formula, case, functional, remark, result
amorphous Si3N4 with 4.3 NH2 and 4.3 NH per nm², "reaction [C4H8O]* + Mo(CO)6 → [C4H8O]Mo(CO)5* + CO at a full inhibitor layer of butanal (bound by butanal → C4H8O*; 0.9 per nm²), 1.16 nm² cell, gas at 10 Pa", transition-state theory on optB88-vdW//r²SCAN+rVV10, "not checked against measurements; a higher saddle may lie on the way; from a constrained structure, not a true saddle; its edge-sharing tetrahedra may be unusually reactive; one patch of a glass that a learned potential made; the separated products may be too high; the slab has a lower form; with estimated vibrations", "log10 of the net rate per site in s⁻¹, ignoring competing reactions (150 °C) -21.2; log10 of the net rate per site in s⁻¹, ignoring competing reactions (250 °C) -17.2; log10 of the net rate per site in s⁻¹, ignoring competing reactions (350 °C) -14.5"
TiN(100) (clean surface), "reaction [C4H9O3P]H* + MoOCl4 → [C4H9O3P]MoOCl3* + HCl at a full inhibitor layer of butylphosphonic acid (bound by BuPO3H2 → PC4H10O3* + ½ H2; 5.6 per nm²), supercell area 1.78 nm², p_gas = 10 Pa", transition-state theory on r²SCAN+rVV10, "not checked against measurements; each molecule is taken to wait as the bound ion; from a constrained structure, not a true saddle; its electronic state is in doubt; the adsorbed precursor is ionized, so this holds only at about one per cell; the final products' energy is unknown; with estimated vibrations", "log10 of the net rate per site in s⁻¹, ignoring competing reactions (250 °C) -48.2; log10 of the net rate per site in s⁻¹, ignoring competing reactions (400 °C) -37.4; log10 of the net rate per site in s⁻¹, ignoring competing reactions (550 °C) -30.9"
amorphous Al2O3 with 7.2 OH per nm², "reaction [C6H5S]* + MoCl5 → Cl* + [C6H5S]MoCl4 at a full inhibitor layer of benzenethiol (bound by PhSH + OH* → C6H5S* + H2O; 2.7 per nm²), 1.11 nm² cell, gas at 10 Pa", transition-state theory on HSE06-D3(BJ)//r²SCAN+rVV10, "not checked against measurements; a higher saddle may lie on the way; a lower path may exist; from a constrained structure, not a true saddle; in the adsorbed product the ligand only bridges to the surface; one patch of a glass that a learned potential made; the slab has a lower form; the top may be a constrained point on the way into the layer; with estimated vibrations", "log10 of the net rate per site in s⁻¹, ignoring competing reactions (250 °C) 4.1; log10 of the net rate per site in s⁻¹, ignoring competing reactions (400 °C) 4.0; log10 of the net rate per site in s⁻¹, ignoring competing reactions (550 °C) 3.6"
2×1 reconstruction of Si(100) with one OH and one H coadsorbed on each dimer and OH at the same end of every dimer in a row, "reaction Si-H* + Ru(EtCp)2 → Si-Ru(EtCp)* + EtCpH (Ru(EtCp)2 = bis(ethylcyclopentadienyl)ruthenium) at a full inhibitor layer of (dimethylamino)trimethylsilane (bound by SiMe3(NMe2) + H* → SiC3H9* + C2H7N; 3.4 per nm²), less one molecule per cell,, supercell area 1.18 nm², p_gas = 10 Pa", transition-state theory on optB88-vdW//r²SCAN+rVV10, not checked against measurements; with estimated vibrations, "log10 of the net rate per site in s⁻¹, ignoring competing reactions (150 °C) -31.2; log10 of the net rate per site in s⁻¹, ignoring competing reactions (250 °C) -25.8; log10 of the net rate per site in s⁻¹, ignoring competing reactions (350 °C) -22.1"
amorphous HfO₂ surface bearing 6.7 OH groups per nm², "reaction Hf(NEtMe)4 → HfC12H32N4(H)* (in which the surface's O-H bond parts, with what it took from the surface in brackets; Hf(NEtMe)4 = tetrakis(ethylmethylamido)hafnium) at a full inhibitor layer of butanethiol (bound by BuSH + OH* → C4H9S* + H2O; 3.3 per nm²), less one molecule per cell,, supercell area 1.19 nm², p_gas = 10 Pa", transition-state theory on optB88-vdW//r²SCAN+rVV10, "not checked against measurements; from a constrained structure, not a true saddle; one patch of a glass that a learned potential made; the product can fall back, so it assumes a further step that takes 1 s; with estimated vibrations", "log10 of the net rate per site in s⁻¹, ignoring competing reactions (150 °C) 2.7; log10 of the net rate per site in s⁻¹, ignoring competing reactions (250 °C) -1.4; log10 of the net rate per site in s⁻¹, ignoring competing reactions (350 °C) -4.4"
w-CoO(0001) with a bridging OH density of 5.7 × 10¹⁴ cm⁻² (Co native oxide model), "reaction [C5H7O2]* + HfCl4 → Cl* + [C5H7O2]HfCl3* at a full inhibitor layer of acetylacetone (enol) (bound by Hacac + OH* → C5H7O2* + H2O; 2.8 per nm²), supercell area 1.40 nm², p_gas = 10 Pa", transition-state theory on optB88-vdW//r²SCAN+rVV10, "not checked against measurements; from a constrained structure, not a true saddle; other bonds change too; this method nearly closes the oxide's gap; with estimated vibrations", "log10 of the net rate per site in s⁻¹, ignoring competing reactions (150 °C) 4.0; log10 of the net rate per site in s⁻¹, ignoring competing reactions (250 °C) 4.0; log10 of the net rate per site in s⁻¹, ignoring competing reactions (350 °C) 3.8"
Ru(0001) (clean surface), "reaction [C4H9S]* + Ru(chd)(CO)3 → [C4H9S]Ru(chd)(CO)2* + CO (Ru(chd)(CO)3 = tricarbonyl(1,3-cyclohexadiene)ruthenium) at a full inhibitor layer of butanethiol (bound by BuSH → C4H9S* + ½ H2; 5.7 per nm²), supercell area 1.57 nm², p_gas = 10 Pa", transition-state theory on rev-vdW-DF2//r²SCAN+rVV10, "not checked against measurements; from a constrained structure, not a true saddle; the final products' energy is unknown; with estimated vibrations", "log10 of the net rate per site in s⁻¹, ignoring competing reactions (150 °C) -79.4; log10 of the net rate per site in s⁻¹, ignoring competing reactions (250 °C) -65.0; log10 of the net rate per site in s⁻¹, ignoring competing reactions (350 °C) -55.2"
amorphous TiO₂ surface bearing 4.1 OH groups per nm², "reaction O-H* + Ti(NMe2)4 → O-Ti(NMe2)3* + HNMe2 (Ti(NMe2)4 = tetrakis(dimethylamido)titanium) at a full inhibitor layer of aniline (bound by aniline + OH* → C6H6N* + H2O; 2.7 per nm²), supercell area 1.46 nm², p_gas = 10 Pa", transition-state theory on HSE06-D3(BJ)//r²SCAN+rVV10, "not checked against measurements; a surface atom is drawn up, over an unknown barrier; one patch of a glass that a learned potential made; the top may be a constrained point on the way into the layer; with estimated vibrations", "log10 of the net rate per site in s⁻¹, ignoring competing reactions (150 °C) 0.1; log10 of the net rate per site in s⁻¹, ignoring competing reactions (250 °C) -1.1; log10 of the net rate per site in s⁻¹, ignoring competing reactions (350 °C) -2.0"